## cubic TcPoS (F-43m)
r2SCAN meta-GGA results
volume: 23.0 Å³/atom

## Bi2Te3 (R3m)
r2SCAN meta-GGA results
electronic permittivity by r2SCAN: 23.08
measured: Bi2Te3 (R-3m): electronic permittivity 85 (in the basal plane)